DFT results

harmonic transition-state theory on RPBE//rev-vdW-DF2 run on BCl* + * → B* + Cl* on Mo(111), with * a surface site (remark: the saddle has no imaginary mode on a rigid slab; the saddle is mainly another motion than the bond's breaking) finished: log10 k_fwd (s⁻¹) at 200 °C = 12.0, log10 k_fwd (s⁻¹) at 300 °C = 12.0, log10 k_fwd (s⁻¹) at 400 °C = 12.1, log10 of the backward rate constant in site⁻¹ s⁻¹ at 300 °C and unit coverages = 4.5
harmonic transition-state theory on RPBE//rev-vdW-DF2 run on surface reaction CH3CHC(O)CHCCHC* + O* ⟶ CH2CHC(O)CHCCHC* + OH* on the Ru(0001) slab finished: log10 of the forward rate coefficient in s⁻¹ per surface site at 200 °C, for unit coverages of the reactants = -1.2, log10 of the forward rate coefficient in s⁻¹ per surface site at 300 °C, for unit coverages of the reactants = 1.3, log10 of the forward rate coefficient in s⁻¹ per surface site at 400 °C, for unit coverages of the reactants = 3.0, log10 of the backward rate constant in site⁻¹ s⁻¹ at 300 °C and unit coverages = 3.6
harmonic transition-state theory on r²SCAN+rVV10//rev-vdW-DF2 run on reaction Ir(EtCp)* + O* → Ir* + cyclo[C(CH2CH3)(O)CHCHCHCH]* on Ir(211) (remark: the same calculation in rev-vdW-DF2 missed its lab check on barriers; the saddle is only one stage's, and another may be higher; DFT didn't follow the whole path) finished: log10 of the forward rate coefficient in s⁻¹ per surface site at 200 °C, for unit coverages of the reactants = -19.4, log10 of the forward rate coefficient in s⁻¹ per surface site at 300 °C, for unit coverages of the reactants = -13.9, log10 of the forward rate coefficient in s⁻¹ per surface site at 400 °C, for unit coverages of the reactants = -10.1, log10 of the backward rate constant in site⁻¹ s⁻¹ at 300 °C and unit coverages = -3.7
harmonic transition-state theory on r²SCAN+rVV10//rev-vdW-DF2 run on the reaction NH2N* → NH2* + N* on Rh(211) (remark: the same calculation in rev-vdW-DF2 missed its lab check on barriers; the slab's lower magnetic state isn't used) finished: log10 k_fwd (s⁻¹) at 200 °C = 8.3, log10 k_fwd (s⁻¹) at 300 °C = 9.0, log10 k_fwd (s⁻¹) at 400 °C = 9.4, log10 of the backward rate constant in site⁻¹ s⁻¹ at 300 °C and unit coverages = -6.9